Calculated properties

ZrTiSe4, sheet, +1.6% biaxial strain in its plane
functional: r²SCAN
strain energy: 5.194 meV/atom
avg. in-plane σ2D (tension > 0): 1.291 N/m

Cu2Ag5In3 (Pm, No. 6), +3% biaxial strain in (001), no Poisson relaxation
functional: MACE-MPA-0 (machine-learned potential)
strain energy: 12.21 meV/atom
mean in-plane normal stress in the tension-positive convention: 3.094 GPa

Zn7S4Se3 (R3m, No. 160), ε_biax = -1.2% in the (0001) plane
functional: MACE-MPA-0 (machine-learned potential)
strain energy: 2.655 meV/atom
mean in-plane normal stress in the tension-positive convention: -1.665 GPa

Y3ReB7 (Cmcm, No. 63), ε_biax = -1.6% in the (001) plane
functional: PBEsol
strain energy: 7.733 meV/atom
mean in-plane normal stress in the tension-positive convention: -6.619 GPa

4H-SiC (P63mc), -2.4% uniaxial strain along [0001]
functional: PET-OMat-S (machine-learned potential)
strain energy: 10.34 meV/atom
σ_uniaxial (tensile > 0): -13.21 GPa

ordered Zr0.5Ti0.5S1.5Se0.5 (P3m1, No. 156), +1.8% [1-100]/[0001] shear strain
functional: vdW-DF-C09
strain energy: 0.392 meV/atom
τ_shear: 0.351 GPa

Ti2ZrCN2 (I4/mmm, No. 139), ε_biax = -1.5% in the (110) plane
functional: SevenNet-0 (machine-learned potential)
strain energy: 10.28 meV/atom
mean in-plane normal stress in the tension-positive convention: -10.36 GPa

ordered Cd0.5Zn0.5WO4 (P2, No. 3), +0.8% [001] uniaxial strain
functional: PBE
strain energy: 0.356 meV/atom
σ_uniaxial (tensile > 0): 1.232 GPa

Bi2MnFeO6 (R3, No. 146), ε_biax = +3% in the (0001) plane
functional: PBEsol
remark: doubtful
strain energy: 15.34 meV/atom

PtNi3SiGe3 (Pm, No. 6), ε_biax = -0.8% in the (001) plane
functional: PET-OMat-S (machine-learned potential)
strain energy: 1.113 meV/atom
mean in-plane normal stress in the tension-positive convention: -1.565 GPa

LuAlO3 (R3m, No. 160), ε_biax = -3% in the (0001) plane
functional: PET-OMat-S (machine-learned potential)
strain energy: 17.78 meV/atom
mean in-plane normal stress in the tension-positive convention: -8.776 GPa

cubic Na2S, ε_biax = -0.8% in the (001) plane
functional: PET-OMat-S (machine-learned potential)
strain energy: 0.475 meV/atom
mean in-plane normal stress in the tension-positive convention: -0.412 GPa